{"formula": "AsP", "case": "Ge-for-As substitution (Ge_As) in a sheet, 1 in 24", "xc": "DFT-LDA", "work function [eV]": 5.4}
{"formula": "Ru(0001) surface", "sg": "R3̄m, no. 166", "case": "4.3 Å film", "xc": "HSE", "work function [eV]": 5.2, "lab value": "Ru (P63/mmc): work function = 5.52 eV (single crystal, (0001) face, photoemission)"}
{"formula": "titanium molybdenum antimonide (Ti₂MoSb)", "sg": "P4/mmm, no. 123", "case": "(110) face, 7.2 Å film", "xc": "HISS", "work function [eV]": 4.4}
{"formula": "Ag-Sn compound Ag₄Sn", "sg": "I4/m, no. 87", "case": "(101) face, 7.1 Å film", "xc": "DFT-LDA", "work function [eV]": 4.7}